Calculated properties

Q: What does GW (G0W0 from PBEsol) give for rhombohedral perovskite KNbO3 (+2% biaxial strain in (0001), no Poisson relaxation)?
A: The theoretical band gap Eg is 4.4 eV.

Task: estimate the DFT (PBE) result for the Ta-Ga compound Ta3Ga (space group #65).
Answer: enthalpy of formation -0.1 eV/atom

Task: estimate the SevenNet-l3i5 (machine-learned potential) result for the manganese copper arsenide MnCu7As4 (space group #38).
Answer: atomic volume 15 Å³/atom

Task: estimate the DFT (PBEsol) result for MnMoPAs (space group #156) (remark: not the ground state).
Answer: magnetic moment 0.4 Bohr magnetons per atom

Q: What does DFT (PBE) give for a freestanding sheet of tungsten molybdenum telluride WMoTe4 (+1% equibiaxial in-plane strain) (remark: doubtful)?
A: The N(E) within ~0.2 eV of EF is 0.159 states/eV per atom.

Q: What does PW91 give for Zn3S2Se (space group #156)?
A: The theoretical minimum direct energy gap is 1.314 eV.

Task: estimate the DFT (PBE) result for Al2AsBi (space group #156).
Answer: min. optical phonon freq. at Γ (imag. as negative) 44.63 1/cm

Q: What does DFT (r2SCAN) give for IrCo2NiAl4 (space group Pmmm) (-1.5% biaxial strain in the (001) plane)?
A: The N(E) within ~0.2 eV of EF is 0.286 states/eV per atom, the spin polarisation near the Fermi level is 27.24 % and the largest atomic spin magnetic moment is 0.755 μB.

Q: What does MACE-MPA-0 (machine-learned potential) give for Cd5ZnS3Se3 (space group #156)?
A: The bulk modulus K is 47 GPa.

Task: estimate the r2SCAN+D3(BJ) result for InB5N6 (space group P-62m) (at 4 GPa).
Answer: theoretical band gap Eg 2.3 eV

Task: estimate the PBE+U result for Cs2VW3O12 (space group Cm).
Answer: enthalpy of formation -2.4 eV/atom

Task: estimate the DFT (r2SCAN) result for Ga2ScN3 (space group P63mc) (on the lattice of Ga2AlN3).
Answer: one-third of the trace of the high-frequency dielectric tensor 5.691, directionally averaged long-wavelength refractive index 2.386 and linear birefringence (e-ray index minus o-ray index) -0.006